{"formula": "Y5Te", "sg": "No. 123", "case": "(110) surface plane, 10.7 Å slab", "xc": "DFT-PBEsol", "DOS within ~0.2 eV of E_F [states/eV per atom]": 1.395}
{"formula": "ordered In0.4Ga0.6P0.2Sb0.8", "sg": "No. 160", "case": "(11-20) surface plane, 8.7 Å slab", "xc": "DFT-HSE06", "calculated E_g (direct) [eV]": 1.429}
{"formula": "cubic Rb3Bi", "xc": "PBEsol+D3(BJ)", "remark": "doubtful: it includes the strain energy of another functional's geometry", "ΔE_f [eV/atom]": -0.38}
{"formula": "La3IrPd2Sn3", "sg": "No. 189", "case": "(10-10) surface plane, 6.5 Å slab", "xc": "r2SCAN+SOC", "DOS within ~0.2 eV of E_F [states/eV per atom]": 0.502}
{"formula": "RuRh4Al5", "sg": "No. 123", "case": "(101) surface plane, 8.7 Å slab", "xc": "DFT-PBEsol", "surface energy σ [J m-2]": 2.96}
{"formula": "SrIn5", "sg": "P6/mmm", "xc": "r2SCAN+SOC", "ΔE_f [eV/atom]": -0.31}
{"formula": "Mg3Y3CuZnGa", "sg": "No. 143", "case": "neutral interstitial C atom, 27-atom supercell, referenced to the pure elements", "xc": "DFT-r2SCAN", "formation enthalpy [eV]": 0.23}
{"formula": "Al3Ga3N5P", "sg": "No. 1", "xc": "LAK", "photon energy at which the absorption coefficient reaches 10 μm⁻¹ [eV]": 4.523, "optical reflectivity at a wavelength of 589 nm [%]": 16.71, "589 nm refractive index": 2.383, "optical extinction coefficient at a wavelength of 589 nm": 0.000, "193 nm refractive index": 2.825, "optical extinction coefficient at a wavelength of 193 nm": 1.159}
{"formula": "ordered Mg1.5Zn1.5La", "sg": "No. 160", "case": "neutral La on the Mg site (next to 4 La, 4 Mg and 6 Zn), supercell size: 32 atoms", "xc": "r2SCAN+SOC", "DOS within ~0.4 eV of E_F [states/eV per atom]": 0.467}
{"formula": "NbFeNi2", "sg": "No. 139", "case": "(100) surface plane, 9.0 Å slab", "xc": "optB86b-vdW", "remark": "doubtful: it includes the strain energy of another functional's geometry", "surface energy σ [J m-2]": 2.74}
{"formula": "Rb2KCu3As2", "sg": "No. 166", "case": "neutral Rb monovacancy, 32-atom supercell, referenced to the pure elements", "xc": "DFT-PBEsol", "formation enthalpy [eV]": 1.35}
{"formula": "YSc6Se7S", "sg": "No. 25", "case": "distant pair", "xc": "HISS", "DOS within ~0.4 eV of E_F [states/eV per atom]": 0.322}
{"formula": "AuCu4In", "sg": "F-43m", "case": "Sn substituting for In, 1 in 4", "xc": "WC", "remark": "doubtful: it includes the strain energy of another functional's geometry", "energy of substitution [eV]": 0.07}
{"formula": "YTaGe", "sg": "No. 129", "xc": "DFT (LDA)", "remark": "doubtful: it includes the strain energy of another functional's geometry", "ΔE_f [eV/atom]": -0.64}
{"formula": "Ti6RuCu5", "sg": "Cmm2", "case": "(010) surface, 19.6 Å film", "xc": "DFT-r2SCAN", "average nearest-neighbor distance [Å]": 2.523, "film thickness measured between the outermost atomic centers [Å]": 17.57, "minimum distance between any two atoms [Å]": 2.337}
{"formula": "Zr2VSe6", "case": "Br substituting for Se in a sheet, 1 in 24", "xc": "DFT-r2SCAN", "DOS within ~0.4 eV of E_F [states/eV per atom]": 0.325, "spin polarization near E_F [%]": 79.11, "maximum site-projected spin moment [μB]": 1.524}